Calculated properties

Within r2SCAN+D3(BJ), the (11-20) surface of InGa4NAs4 (space group R3m) (5.9 Å film) is found to have a surface energy of 0.89 J/m2.

Within MACE-MPA-0 (machine-learned potential), HfBaAs$_2$O$_8$ (space group P-3) is found to have a bulk modulus of 36 GPa.

Within DFT-PBEsol, a Cu$_{\mathrm{As}}^{0}$ center (site 2 of 3) in Cu$_6$Sr$_2$As$_5$ (space group I4/mmm) (relative to the pure elements, supercell of 26 atoms) is found to have a formation energy of 0.71 eV.

A neutral N vacancy (next to 3 Mo and 3 Ti) in HfTi2MoN4 (space group P-3m1) (32-atom cell, from the pure elements) was studied in DFT (r2SCAN), where its formation energy equals 3.30 eV.

Sn$_2$Zn$_6$Sc$_6$Si (space group C2/m) was studied in SCAN, where its volume equals 18.3 Å³/atom.

SnMg$_2$Ge$_2$O$_8$ (space group C2/m) was studied in hybrid DFT (HSE06), where its volume equals 10.9 Å³/atom.

Within DFT (r2SCAN), an Au$_{\mathrm{B}}$ center in CuBC$_4$N$_4$ (copper(I) tetracyanoborate) (space group P-43m) (1 out of 4) is found to have a calculated widest gap near the Fermi level of 1.623 eV and a calculated gap between filled and empty levels of 1.623 eV.

Within PBEsol+DMFT, SnCoFe$_2$ (space group F-43m) is found to have a largest lasting moment of a d shell in the paramagnet of 2.562 μB and a largest instantaneous moment of a d shell of 2.758 μB.

Within DFT (r2SCAN), an In$_{\mathrm{Si}}$ center (site 5 of 5) in SnSi$_5$N$_8$ (space group Pm) (1 out of 10) is found to have a lattice constant a of 7.860 Å, a lattice constant b of 3.026 Å, a lattice constant c of 7.948 Å, a mean distance from the doped site to its 4 nearest neighbours of 2.064 Å and a change in volume per atom of 4.998 %.

Within DFT (r2SCAN), a SnInCu$_6$(11-20) slab (space group P-6m2) (13.6 Å thick film) is found to have a mean distance to the nearest neighbour of 2.537 Å, a distance between the film's outermost nuclei of 12.88 Å and a shortest distance between two atoms of 2.417 Å.

The (110) surface of Au5Ag4Zn4 (space group I4/m) (21.3 Å film) was studied in DFT (r2SCAN), where its mean distance to the nearest neighbour equals 2.673 Å, its distance between the film's outermost nuclei equals 20.82 Å and its shortest distance between two atoms equals 2.603 Å.

Sr substituting for La in LaVNiP2 (space group I-4m2) (1 in 5) was studied in DFT (r2SCAN), where its substitution energy equals 0.67 eV.

A (110) surface slab of GaCuLaCa (thickness ≈ 10 Å) was studied in hybrid DFT (HSE06), where its calculated band gap equals 0.00 eV.

A Cu$_{\mathrm{Be}}$ center in SrBeF$_4$ (strontium fluoroberyllate) (space group P2$_1$/c) (1 out of 8) was studied in TASK, where its net spin moment of the cell equals 0.996 μB and its largest spin moment on one atom equals 0.772 μB.

A Te$_{\mathrm{i}}^{0}$ center in In$_3$YLa$_2$Te$_6$ (space group C2/m) (relative to the pure elements, supercell of 36 atoms) was studied in hybrid DFT (HSE06) (remark: doubtful: it includes the strain energy of another functional's geometry), where its formation energy equals 1.17 eV.

Within DFT (r2SCAN), Sc$_3$S$_2$ (space group R-3c) is found to have a formation energy of -1.64 eV/atom.